DFT results

## Cu3AlTi [R3m, rhombohedral], R3m ordered phase, 50% dissimilar pairs
BEEF-vdW results
remark: doubtful: it includes the strain energy of another functional's geometry
configurational energy relative to the ordered R3m structure containing 57% unlike pairs: 12.95 meV/atom

## Ga5AlN5As [P3m1, trigonal], at p = 12 GPa
DFT-LDA results
DOS near EF (about ±0.4 eV): 0.125 states/eV per atom

## Au3Cu7 [C2/m], +1.2% uniaxial strain along [100]
r2SCAN+SOC results
computed band gap: 0.00 eV

## NiPt2Ti3Ge3 [P3m1, trigonal]
DFT (PBEsol) results
conduction-band effective mass: 1.88 mₑ